Computed values

PBEsol gives the band of the bend of OH bonded to Si (mixed with the Si-O stretch of OH bonded to Si; the 2nd highest in wavenumber of 3 such; one mode per cell) at the reacting site after the step O-H* + SiPh(OMe)3 → O-SiPh(OMe)2* + MeOH on hydroxylated α-cristobalite SiO$_2$(101) (single silanols, 4.9 OH/nm²) (1.6 nm² cell) (remark: not checked against measurements; another conformer than in r2SCAN+rVV10; the product may have lower forms; rough, from few k-points) an I$_{IR}$ per cell (in-plane, x + y) of 6.8 km/mol.